adlayer of dmap on Al/Cu-terminated θ-CuAl2(101), 1.41 nm² cell, dmap: 1-dimethylamino-2-propoxide | optB88-vdW//rev-vdW-DF2 (remark: not checked against measurements) | adlayer energy of formation normalised per adsorbate, 0.7 adsorbates per nm², reference gases CH₄, H₂O, NH₃ and H₂: 2.20 eV | adlayer energy of formation normalised per adsorbate, 1.4 adsorbates per nm², reference gases CH₄, H₂O, NH₃ and H₂: 2.47 eV | adlayer energy of formation normalised per adsorbate, 2.1 adsorbates per nm², reference gases CH₄, H₂O, NH₃ and H₂: 2.59 eV | adlayer energy of formation normalised per adsorbate, 4.3 adsorbates per nm², reference gases CH₄, H₂O, NH₃ and H₂: 2.95 eV
CH₃O/RuAl(110), Al/Ru-terminated surface, simulation cell of 1.01 nm² in the surface plane | optB88-vdW//rev-vdW-DF2 (remark: not checked against measurements) | ΔE_f per adsorbate at θ = 1.0 nm⁻² (ref. CH₄(g), H₂O(g), H₂(g)): 0.04 eV | ΔE_f per adsorbate at θ = 3.0 nm⁻² (ref. CH₄(g), H₂O(g), H₂(g)): 0.07 eV | ΔE_f per adsorbate at θ = 3.9 nm⁻² (ref. CH₄(g), H₂O(g), H₂(g)): 0.06 eV | ΔE_f per adsorbate at θ = 5.9 nm⁻² (ref. CH₄(g), H₂O(g), H₂(g)): 0.07 eV | ΔE_f per adsorbate at θ = 7.9 nm⁻² (ref. CH₄(g), H₂O(g), H₂(g)): 0.14 eV | ΔE_f per adsorbate at θ = 8.9 nm⁻² (ref. CH₄(g), H₂O(g), H₂(g)): 0.30 eV
NH₂ adlayer on the Ir(100) surface, simulation cell of 1.19 nm² in the surface plane | optB88-vdW//rev-vdW-DF2 | E_f per adsorbate at 10.1 nm⁻² (average, referenced to NH₃(g) and H₂(g)): -0.48 eV | E_f per adsorbate at 11.8 nm⁻² (average, referenced to NH₃(g) and H₂(g)): -0.32 eV | E_f per adsorbate at 13.4 nm⁻² (average, referenced to NH₃(g) and H₂(g)): -0.19 eV